Simulation summary

Sc on Si's site at the Si core of the basal 90° Shockley partial in SiC (P63mc) (4H polytype, Burgers vector 1/3⟨1-100⟩, line along ⟨11-20⟩, glide plane (0001), core structure: glide set, with the double-period reconstruction, one defect per 12.3 Å of line) was studied in DFT-r2SCAN, where its shortest interatomic distance from Sc in the bulk crystal (charge state -1) equals 2.11 angstrom and its Lowdin charge of Sc, bulk defect in charge state -1 equals 1.06 e.